* hexagonal ZrP: anisotropic Eliashberg theory in r2SCAN anisotropic Migdal–Eliashberg critical temperature T_c (r²SCAN, SOC-corrected where applicable) 0.0 K
* ordered Ga0.25Al0.75Sb (space group P-43m): r2SCAN+rVV10 with the gap of HSE06, with independent particles 193 nm k value of the film 2.58, refractive index n of the film at 193 nm 0.96
* V3P4O14 (space group P21/c): r2SCAN+U, with independent particles 365 nm k value of the film 0.19, refractive index n of the film at 365 nm 1.89
* WNbKO6 (space group Ima2): r²SCAN calculated bandgap energy 3.65 eV
* NdRhCu (space group Pnma), spin-orbit: if heavy: r²SCAN ω_log (r2SCAN, with any SOC correction) 10.6 meV, product λ⟨ω²⟩ of EPC constant and mean square phonon frequency in r2SCAN, with any SOC correction 45 meV²
* SnIn5Sb3Te (501) (space group C2221): r2SCAN+rVV10 surface formation energy 0.55 J m⁻²
* ordered CdTe0.2S0.8 (space group I-4): HSE06+D3 calculated direct band gap 1.97 eV, calculated band gap with SOC 1.86 eV, crystallographic density D_x 5.21 g/cm3, formation energy ΔE_cp relative to the most competing phases 15 meV per atom; vs experimental value: CdTe0.2S0.8 (alloy, wurtzite, P63mc): optical gap = 2.0 eV (film, direct allowed transition, optical transmission)
* CaFe2O4-type Y2SrO4: harmonic phonons in HSE06 (as a correction to r2SCAN's) 1D u_rms (O, 298 K, HSE06) 0.082 Å, O-projected mean phonon frequency ⟨ω⟩ from HSE06 370 cm⁻¹